Calculated properties

We ran PBE on MgCd2ZnTe4 [Cm] (+2% biaxial strain in the (001) plane, other dimensions held) and found that its average distance from each atom to its closest neighbor is 2.802 Å, its shortest Cd–X distance (X in the first shell) is 2.869 Å and its maximum first-shell Cd–neighbour separation r_max is 2.908 Å.
We ran MACE-MPA-0 (machine-learned potential) on orthorhombic TaBiPb2O6 [Pmm2] (at a pressure of 1.5 GPa) and found that its mean atomic volume is 17.2 Å³/atom.
When trigonal ScBN2 [P3m1] is calculated with PBE, the mean clamped-ion dielectric constant is 7.579.
When Pt2MnGa [Fm-3m] is calculated with PBE, the average DOS within approximately ±0.2 eV of the Fermi level is 0.518 states/eV per atom, the Fermi velocity averaged over the Fermi surface is 6.259 10⁵ m/s, the near-E_F spin polarization is -16.91 % and the maximum local spin moment is 3.740 Bohr magnetons.